First-principles data

- SiH$_3$SiHSiH$_3$ adsorbate on tetragonal WSi$_2$(112) (Si termination) precovered with CH$_3$ at 4.8 nm⁻², in-plane cell area 1.24 nm²: rev-vdW-DF2 (remark: the layer rearranges into a higher form than its reference, and a lower one may exist) shortest bond from adsorbate Si to surface Si 2.38 Å, longest Si-H bond length within the adsorbate 1.51 Å, Si-Si bond length within the adsorbate 2.35 Å
- SiF$_2$CH$_3$ on (131)-oriented C54 TiSi$_2$ with a mixed Si/Ti terminating layer (crystal axes chosen so that a < b < c): rev-vdW-DF2 shortest bond from adsorbate Si to surface Si 2.49 Å, shortest bond from adsorbate Si to surface Ti 2.84 Å, shortest bond from adsorbate F to surface Ti 2.08 Å, C-H bond length within the adsorbate 1.10 Å, C-Si bond length within the adsorbate 1.88 Å, longest Si-F bond length within the adsorbate 1.82 Å